- trigonal Bi2Pb7 [P-31m], -2.4% biaxial strain parallel to (0001), zero out-of-plane strain: r2SCAN (remark: doubtful: the k-mesh, or the interpolation on it, may be too coarse) average nearest-neighbor distance ⟨d_NN⟩ 3.462 Å, min. Pb–1NN distance 3.461 Å, maximum distance from Pb to its first-shell neighbors 3.499 Å
- tetragonal GaPd6W [P4/mmm], +2% biaxial strain parallel to (100), zero out-of-plane strain: r2SCAN average nearest-neighbor distance ⟨d_NN⟩ 2.751 Å, min. Pd–1NN distance 2.740 Å, maximum distance from Pd to its first-shell neighbors 2.866 Å
- hexagonal Ir3Pt3W2 [P-6m2], constrained to the W2Ir3Co3 lattice: PBEsol average nearest-neighbor distance ⟨d_NN⟩ 2.597 Å, average distance from the Pt site to its 12 nearest neighbors 2.640 Å
- monoclinic Hg2Mg3Te6Zn [Cm], constrained to the Cd3Hg2ZnTe6 lattice: r2SCAN average nearest-neighbor distance ⟨d_NN⟩ 2.773 Å, average distance from the Mg site to its 4 nearest neighbors 2.813 Å
- rhombohedral AsBi4GaIn4 [R3m], constrained to the GaIn4AsSb4 lattice: r2SCAN average nearest-neighbor distance ⟨d_NN⟩ 2.746 Å, average distance from the Bi site to its 4 nearest neighbors 2.812 Å
- tetragonal CoRuSi [P4/nmm], +3% biaxial strain parallel to (001), zero out-of-plane strain: PBEsol average nearest-neighbor distance ⟨d_NN⟩ 2.343 Å, min. Co–1NN distance 2.335 Å, maximum distance from Co to its first-shell neighbors 2.673 Å
- monoclinic S5Te3Zr4 [Pm], constrained to the Pt4S5Te3 lattice: r2SCAN+D3(BJ) (remark: doubtful: a control may not isolate what it is meant to, or may not be quite as described) average nearest-neighbor distance ⟨d_NN⟩ 2.557 Å, average distance from the Zr site to its 6 nearest neighbors 2.630 Å
- tetragonal CaGe4LaRu4 [P4/mmm], constrained to the CaLaCo4Ge4 lattice: PBEsol average nearest-neighbor distance ⟨d_NN⟩ 2.515 Å, average distance from the Ru site to its 4 nearest neighbors 2.378 Å
- scheelite strontium tungsten oxide [I41/a], -3.6% biaxial strain parallel to (110), zero out-of-plane strain: HSE06 average nearest-neighbor distance ⟨d_NN⟩ 1.900 Å, min. Sr–1NN distance 2.500 Å, maximum distance from Sr to its first-shell neighbors 2.601 Å
- orthorhombic Cl5Hg2K [Immm]: r2SCAN (remark: doubtful) average nearest-neighbor distance ⟨d_NN⟩ 2.721 Å, lattice constant a 4.387 Å, length of lattice vector c 13.29 Å
- monoclinic B2F8Nb [C2/m], constrained to the VB2F8 lattice: r2SCAN+D3(BJ) average nearest-neighbor distance ⟨d_NN⟩ 1.463 Å, average distance from the Nb site to its 6 nearest neighbors 2.205 Å
- tetragonal plutonium diselenide (PuSe2) [P4/nmm], +1.5% biaxial strain parallel to (001), zero out-of-plane strain: PBEsol average nearest-neighbor distance ⟨d_NN⟩ 2.928 Å, min. Se–1NN distance 2.899 Å, maximum distance from Se to its first-shell neighbors 3.025 Å
- tetragonal CoRu8 [I4/mmm], constrained to the CoNi8 lattice: PBEsol average nearest-neighbor distance ⟨d_NN⟩ 2.420 Å, average distance from the Ru site to its 12 nearest neighbors 2.451 Å
- tetragonal FePt2Ta [I4/mmm], spiral magnetic structure, 120° turn angle: PBEsol average nearest-neighbor distance ⟨d_NN⟩ 2.706 Å
- Li3GaH6 [C2/m]: r2SCAN (remark: doubtful) average nearest-neighbor distance ⟨d_NN⟩ 1.794 Å, lattice constant a 8.521 Å, unit-cell parameter b 5.005 Å, length of lattice vector c 4.704 Å, average distance from the Ga site to its 6 nearest neighbors 1.752 Å
- orthorhombic TaV6Zr [Amm2], constrained to the ZrTaNb6 lattice: r2SCAN average nearest-neighbor distance ⟨d_NN⟩ 2.598 Å, d_avg (V site to first-shell neighbours) 3.026 Å
- tetragonal InRuScTa [P4mm], constrained to the ScZrRuIn lattice: r2SCAN average nearest-neighbor distance ⟨d_NN⟩ 2.832 Å, average distance from the Ta site to its 13 nearest neighbors 3.010 Å
- rhombohedral Al4InP4Sb [R3m], +3% biaxial strain parallel to (0001), zero out-of-plane strain: HSE06 average nearest-neighbor distance ⟨d_NN⟩ 2.425 Å, min. Sb–1NN distance 2.607 Å, maximum distance from Sb to its first-shell neighbors 2.836 Å
- monoclinic AlCdCuSe3 [Cm], constrained to the CuCdAlS3 lattice: r2SCAN average nearest-neighbor distance ⟨d_NN⟩ 2.317 Å, average distance from the Se site to its 4 nearest neighbors 2.376 Å
- h-boron nitride [P63/mmc], +1.5% strain along [1-100], no Poisson relaxation: r2SCAN+rVV10 average nearest-neighbor distance ⟨d_NN⟩ 1.452 Å, min. N–1NN distance 1.452 Å, maximum distance from N to its first-shell neighbors 1.462 Å
- Cu2GeS3 [Imm2], +1.5% biaxial strain in the (001) plane, other dimensions held: r2SCAN average nearest-neighbor distance ⟨d_NN⟩ 2.267 Å, min. Cu–1NN distance 2.293 Å, maximum distance from Cu to its first-shell neighbors 2.335 Å
- hexagonal NiRu9 [P-6m2], -3.6% biaxial strain parallel to (0001), zero out-of-plane strain: r2SCAN average nearest-neighbor distance ⟨d_NN⟩ 2.574 Å, min. Ni–1NN distance 2.520 Å, maximum distance from Ni to its first-shell neighbors 2.602 Å
- monoclinic Al3Si2Y2 [C2/m], -3.6% biaxial strain parallel to (100), zero out-of-plane strain: r2SCAN average nearest-neighbor distance ⟨d_NN⟩ 2.584 Å, min. Si–1NN distance 2.344 Å, maximum distance from Si to its first-shell neighbors 2.950 Å
- trigonal S5Se3Sn2Ti2 [P3m1], constrained to the Hf2Sn2S5Se3 lattice: HSE06+D3 average nearest-neighbor distance ⟨d_NN⟩ 2.545 Å, average distance from the Ti site to its 6 nearest neighbors 2.529 Å